Computed values

* cubic MgTaZn₂ (space group Fm-3m, cubic): MACE-MPA-0 (machine-learned potential) V/N 15.9 A^3/atom